Computed values

[PET-OMAD-S (machine-learned potential)] RhZnSn (F-43m, no. 216), Zn_i[0] center, 24-atom cell, from the pure elements: defect formation energy = -0.17 eV
[HSE12s] ZnIn4P4S (R3m, no. 160): calculated smallest valence-to-conduction band gap at the same k-point = 1.405 eV